Simulation summary

With DFT-LDA, we obtain for an isolated sheet of TaWS$_3$Se in Cm, no. 8 (3L) (remark: doubtful) an E$_{vac}$ − E$_F$ of 6.08 eV.
Calculations on a (10$\bar{1}$1) slab of Po in R$\bar{3}$m, no. 166 (13.1 Å slab) with SG4 yield an E$_{vac}$ − E$_F$ of 4.29 eV.
With DFT (PBEsol), we obtain for a (110) slab of Ti$_2$TaMo$_3$ in P4mm, no. 99 (4.4 Å slab) an E$_{vac}$ − E$_F$ of 4.54 eV.
With DFT (r2SCAN), we obtain for a neutral gallium-on-sulfur antisite defect (GaS) in a sheet of Ga$_2$TeS (48-atom supercell) (remark: doubtful) an E$_{vac}$ − E$_F$ of 5.17 eV.
With DFT (r2SCAN), we obtain for the (001) surface of Ba2NiO4 in I4/mmm (12.9 Å film) an E$_{vac}$ − E$_F$ of 3.14 eV.
Calculations on a (110) slab of HfIrCuAl in F$\bar{4}$3m, no. 216 (11.0 Å slab) with DFT (r2SCAN) yield an E$_{vac}$ − E$_F$ of 4.18 eV.
Calculations on a (110) thin film of CaLaZnIn (~8 Å thick, outermost Ca replaced by Eu) with hybrid DFT (HSE06) yield an E$_{vac}$ − E$_F$ of 3.29 eV.
With DFT (r2SCAN), we obtain for a (001) thin film of FeAs (~9 Å thick) (remark: not the ground state; doubtful) an E$_{vac}$ − E$_F$ of 4.92 eV.
With DFT (PBEsol), we obtain for a (101) slab of Ti$_5$Co$_4$Al in P4/mmm, no. 123 (11.3 Å slab) an E$_{vac}$ − E$_F$ of 4.14 eV.
With DFT (PBEsol), we obtain for a (11$\bar{2}$0) slab of Ta$_3$AsP$_2$ in P$\bar{6}$m2, no. 187 (8.3 Å slab) an E$_{vac}$ − E$_F$ of 4.31 eV.
Calculations on a (110) slab of Sc$_2$Ag$_3$ in I4/mmm, no. 139 (9.8 Å slab) with DFT (r2SCAN) yield an E$_{vac}$ − E$_F$ of 3.95 eV.
Calculations on a (110) slab of B1 InAs (12.0 Å slab) with r2SCAN+SOC yield an E$_{vac}$ − E$_F$ of 4.80 eV. In experiments on InAs (F-43m), the work function is 4.9 eV (single crystal, (110) face, cleaved facet).
With r2SCAN+D3(BJ), we obtain for an isolated sheet of VSb$_3$Se$_8$ in R$\bar{3}$m, no. 166 (1-layer) an E$_{vac}$ − E$_F$ of 5.60 eV.
With HISS, we obtain for the (100) surface of ScNb2Si2 in P4/mbm (6.9 Å film) an E$_{vac}$ − E$_F$ of 3.87 eV.
Calculations on a (11$\bar{2}$0) slab of SrRh$_2$Zn in R$\bar{3}$m, no. 166 (10.9 Å slab) with GAM yield an E$_{vac}$ − E$_F$ of 3.66 eV.
With DFT (PBEsol), we obtain for a (110) slab of Fe$_2$PtPd in P4/mmm, no. 123 (9.5 Å slab) an E$_{vac}$ − E$_F$ of 4.83 eV.